Simulation summary

compound & case & functional & remark & molecular adsorption energy (negative if bound) [eV] \\
\hline
hydroxylated monoclinic HfO2(-111), with 2.3 terminal OH and 2.3 bridging OH per nm² & MoCl5 adsorbed on a full inhibitor layer of (dimethylamino)trimethylsilane (bound by SiMe3(NMe2) + H* → SiC3H9* + C2H7N; 3.1 per nm²), less one molecule per cell,, 1.31 nm² cell & rev-vdW-DF2//r2SCAN+rVV10 & not checked against measurements; the reference layer relaxed to a lower form & -0.96 \\
bare TiN(100) & tris(cyclopentadienyl)lanthanum adsorbed, 1.16 nm² cell & r2SCAN+rVV10 & not checked against measurements & -1.31 \\
bare W(110) surface & bis(acetylacetonato)dioxomolybdenum adsorbed on a full inhibitor layer of acetic acid (bound by AcOH → C2H3O2* + ½ H2; 7.4 per nm²), surface cell area 1.48 nm² & optB88-vdW//r2SCAN+rVV10 & not checked against measurements & -1.01 \\
methylated amorphous SiO$_{2}$ with 2.8 × 10¹⁴ Si-CH$_{3}$/cm² and 1.4 × 10¹⁴ OH/cm² (SiOCH model) & bis(N,N'-diisopropylacetamidinato)cobalt adsorbed, surface cell area 1.45 nm² & rev-vdW-DF2//r2SCAN+rVV10 & not checked against measurements; one patch of a glass that a learned potential made; the slab may have a lower form & -1.04 \\